First-principles data

- triclinic VNbOBr<sub>5</sub> (space group P1): r²SCAN+rVV10 mass density 4.32 g/cm3, decomposition energy (negative if stable) 71 meV per atom, cohesive energy (E<sub>coh</sub>) 4.14 eV per atom